First-principles data

r²SCAN with half a core hole run on In-Zn-O in the amorphous phase (In:Zn at. ratio 1:3), O atom (of a hydroxyl; neighbours Zn at 1.97 Å (which has 5 O), In at 2.10 Å (6 O); H at 1.011 Å; 1.01 Å from the defect) at interstitial H (charge +1; as a hydroxyl; nearest metals Zn at 2.3 Å, In at 2.5 Å, Zn at 2.7 Å, Zn at 2.7 Å and Zn at 2.8 Å), broadening of 1 eV, energy axis shifted so the ZnO peak matches experiment (remark: such values missed their lab check; a learned potential made the glass; includes a lasting rearrangement of the glass) finished: E_onset (O K-edge, σ = 0.25 Mb) = 532.84 eV, center of gravity of the O K-edge absorption from 528 to 548 eV = 540.12 eV, E_peak (O K-edge XAS, peak 1 of 2) = 537.1 eV, hν at the 2nd of 2 O K-edge absorption maxima = 540.7 eV